Simulation summary

r²SCAN predicts that tetragonal MgIrLi2 (space group P4/mmm) (remark: doubtful) has a DOS near EF (about ±0.2 eV) of 0.432 states/eV per atom and an average band velocity magnitude at EF of 5.872 10⁵ m/s.
PBEsol predicts that tetragonal MnFe2MgN (space group P4/mmm) (biaxially strained by -1% in the (001) plane) has a DOS near EF (about ±0.2 eV) of 0.830 states/eV per atom, a spin polarization around the Fermi energy of -15.94 %, a largest local magnetic moment (spin contribution) of 1.551 Bohr magnetons, an element-resolved orbital moment for the most magnetic element of 0.033 Bohr magnetons, a strain energy Es of 2.651 meV/atom and a direction-averaged in-plane stress σip (positive for tension) of -3.852 GPa.
DD-RSH-CAM predicts that tetragonal lead zinc tungstate (space group I4/m) (under an applied pressure of 12 GPa) has a calculated band gap of 3.54 eV.
SevenNet-0+D3(BJ) (machine-learned potential) predicts that triclinic C9H7N3OS (space group P-1) has a heat of formation of -0.17 eV atom⁻¹.
SevenNet-l3i5 (machine-learned potential) predicts that SrSbAsO6 (space group P-31m) has a heat of formation of -1.81 eV atom⁻¹.
SevenNet-0 (machine-learned potential) predicts that rhombohedral BaNiS2O8 (space group R-3) has a G_Hill of 28.07 GPa, a polycrystalline Young's modulus (Hill) of 71.05 GPa, an elastic constant C11 of 104.4 GPa, an elastic constant C12 of 34.75 GPa, an elastic constant C13 of 33.95 GPa and an elastic constant C33 of 58.65 GPa.
HSE06 gives Y2NiO4 (space group I4/mmm) a theoretical density of 6.003 g/cm3, a mean NN distance of 2.027 angstrom, a unit-cell parameter a of 5.330 angstrom, a lattice parameter b of 5.330 angstrom, a lattice constant c of 11.71 angstrom and a mean distance between the yttrium site and the 9 closest atoms of 2.541 angstrom.
SevenNet-0 (machine-learned potential) predicts that monoclinic Ba2Bi2O7 (space group C2/m) has a V/N of 22.6 Å³/atom.
GW (G0W0 from HSE06) predicts that ScGe2SbTe5 (space group P3m1) (at 3 GPa) (remark: doubtful) has a calculated lowest direct bandgap of 0.418 eV.
r²SCAN predicts that Mg2AgO6I (space group R3) has a V/N of 11.2 Å³/atom.
PBEsol+D3(BJ) gives beta-NaFeO2-type zinc germanium nitride a directionally averaged hole effective mass (harmonic mean) of 0.512 m_e.
HSE12s predicts that cubic TaNbWMo (space group P-43m) (remark: doubtful: it includes the strain energy of another functional's geometry) has a relative energy vs. F-43m ordering of -3.519 meV/atom.